PH3/NiSi(010) (Ni/Si-terminated, axis convention b < a < c) by rev-vdW-DF2 → zero-point energy change on adsorption 0.09 eV, net Bader charge on the adsorbate 0.11 e, work function change on adsorption (one adsorbate per 1.16 nm²) -0.50 eV, highest harmonic wavenumber of the adsorbate 2335 cm-1
MgF2(110) surface, reaction Mg* + 2 F* + HBr(g) → Mg vacancy + MgFBr(g) + HF(g) at a top Mg atom (originally bonded to 5 F), 1.58 nm² slab cell by HSE06-D3(BJ)//r2SCAN+rVV10 (remark: r2SCAN+rVV10 missed its lab check on which materials etch) → overall reaction energy per atom removed 5.57 eV